Q: What does HSE06 give for a neutral Zr-on-Hf antisite (ZrHf) in rhombohedral Hf<sub>3</sub>Zr<sub>3</sub>TiN<sub>8</sub> (R-3m) (30 atoms/cell)?
A: The density of states within about 0.4 eV of the Fermi energy is 0.179 states/eV per atom.

Task: estimate the HSE06 result for tetragonal SrPt<sub>2</sub>ZnIn (I-4m2).
Answer: density of states within about 0.4 eV of the Fermi energy 0.357 states/eV per atom

Q: What does r²SCAN give for rhombohedral Y<sub>8</sub>FeSb<sub>3</sub>Te<sub>3</sub>Se (R-3m)?
A: The volume per atom is 28.6 Å³ per atom.

Q: What does r²SCAN give for a (001) slab of tetragonal Rh<sub>2</sub>ZnIn<sub>5</sub> (P4<sub>2</sub>/m) (10.7 Å thin film)?
A: The surface energy γ is 1.23 J/m2.

Task: estimate the r²SCAN result for a neutral missing W atom (VW) (site 2 of 2) in hexagonal W<sub>2</sub>Rh<sub>3</sub>Co<sub>3</sub> (P-6m2) (24 atoms/cell).
Answer: density of states within about 0.4 eV of the Fermi energy 0.670 states/eV per atom, spin polarization P close to the Fermi level -30.38 %, total spin magnetic moment of the cell 12.3 Bohr magnetons and maximum local spin moment 1.686 Bohr magnetons

Task: estimate the PET-OMat-S (machine-learned potential) result for a (110) slab of monoclinic Ca<sub>2</sub>Bi<sub>3</sub> (C2/m) (12.0 Å thin film).
Answer: surface energy γ 0.36 J/m2

Task: estimate the HSE06 result for a (100) slab of tetragonal SrLa<sub>2</sub>S<sub>2</sub>F<sub>4</sub> (I4/mmm) (8.0 Å thin film).
Answer: average nearest-neighbor distance 2.488 angstrom, vertical distance between the film's topmost and bottommost nuclei 7.925 angstrom and shortest nearest-neighbor distance 2.380 angstrom

Task: estimate the SCAN+rVV10 result for the (100) surface of Sn2HgBi2 (P-1) (17.6 Å film) (remark: doubtful: it includes the strain energy of another functional's geometry).
Answer: surface energy γ 0.64 J/m2

Q: What does BEEF-vdW give for Pt at the Ti position (PtTi) (site 2 of 2) in rhombohedral Ti<sub>3</sub>NiS<sub>6</sub> (R-3) (doped with 16.7% platinum)?
A: The density of states within about 0.4 eV of the Fermi energy is 0.554 states/eV per atom.

Task: estimate the PBEsol result for tetragonal Ba<sub>2</sub>Ca<sub>2</sub>SbBiS (I4mm).
Answer: volume per atom 34.7 Å³ per atom

Task: estimate the r²SCAN result for BaPd4Ge4 (I4/m).
Answer: formation energy per atom -0.51 eV per atom

Q: What does r2SCAN+D3(BJ) give for a neutral missing Ca atom (VCa) in monoclinic Ca<sub>2</sub>CdI<sub>6</sub> (C2/m) (27 atoms/cell)?
A: The total spin magnetic moment of the cell is 2 Bohr magnetons and the maximum local spin moment is 0.361 Bohr magnetons.